Compound  Case  Method  Remark  Result
4H-carborundum  interstitial Mn ($\mathrm{Mn_{i}}$)  r²SCAN with HSE06 band edges  a lower state may be missing  zero-phonon energy for electron capture at a centre of charge +2 2.15 eV; reorganisation energy λ for electron capture by a centre of charge +2 0.29 eV; average phonon energy ⟨ħω⟩ for electron trapping at a defect of charge +2 93 meV; Huang–Rhys factor S (lower bound, electron capture, q = +2) 3.1; classical activation energy for non-radiative electron capture by a centre of charge +2 2.99 eV; spectral width of the emission at T = 300 K (e⁻ capture, initial q = +2) 0.40 eV
clean (111) surface of rhodium  Cl atom (bonded to 3 Rh of the surface) of reacted SiMe3Cl (split into C2H6Si (on Rh), CH3 (on Rh) and Cl (on Rh)), adsorbate coverage of 1.01 per nm²  r²SCAN+rVV10  other products may be lower  shortest Cl–Rh bond length to the surface 2.43 Å; length of the longest bond from chlorine to surface rhodium 2.47 Å; Δz above the uppermost heavy atom of the adsorbate-free surface 1.9 Å
gas-phase dissociative ionization e⁻ + Ru(allyl)I(CO)2 → Ru(allyl)I(CO)⁺ + CO + 2 e⁻  -  ωB97M-V//ωB97X-D3(BJ)  not checked against measurements  reaction threshold energy from thermochemistry at 0 K 9.24 eV
B2 RhBe  single-crystalline, (001) top surface, in-plane current with I ⟂ [100], specularity parameter p = 0 at all surfaces  r²SCAN + a Boltzmann size-effect model  not checked against measurements; its bulk resistivity comes from a calculation that missed its lab check  ρ(295 K) of a square wire, w = h = 5 nm 15.8 μΩ-cm; ρ(295 K) of a square wire, w = h = 10 nm 10.9 μΩ-cm; ρ(295 K) of a square wire, w = h = 20 nm 8.36 μΩ-cm